Simulation summary

## titanium hydride (Ti4H5) [P-42m], -3% (001) biaxial strain
PBEsol results
volume: 9 Å^3/atom

## Rb4CuBiBr3 [P-6m2]
PBE results
volume: 49 Å^3/atom

## Mn3Fe3Sn2 [P-6m2], -0.5% biaxial strain in the (0001) plane
SevenNet-l3i5 (machine-learned potential) results
volume: 14 Å^3/atom

## In2B4N3P3 [Amm2]
PET-OMAD-S+D3(BJ) (machine-learned potential) results
volume: 14 Å^3/atom

## MoCu2Al [F-43m]
EAM (force field) results
volume: 14 Å^3/atom

## cesium strontium bromide (CsSrBr3) [Pnma]
PBE results
volume: 42 Å^3/atom

## hafnium zirconium oxide (Hf3ZrO8) [P-4m2], at a pressure of 12 GPa
PET-MAD-S 1.6 (machine-learned potential) results
volume: 11 Å^3/atom

## TiTaSiGe [Pmmm], +2% biaxial strain in the (001) plane
PET-OMat-S (machine-learned potential) results
volume: 16 Å^3/atom

## Cd3In2SnO8 [Cm], +1.6% biaxial strain in the (010) plane
SevenNet-l3i5+D3(BJ) (machine-learned potential) results
volume: 15 Å^3/atom

## zirconium tungsten aluminum carbide (Zr3W3Al2C4) [P3m1]
PBEsol results
volume: 13 Å^3/atom

## ZrMoC2 [P4/mmm], +2.25% uniaxial strain along [001]
PET-OMAD-S (machine-learned potential) results
volume: 11 Å^3/atom

## titanium nitride (Ti8N5) [P-4m2]
GFN1-xTB (tight binding) results
volume: 11 Å^3/atom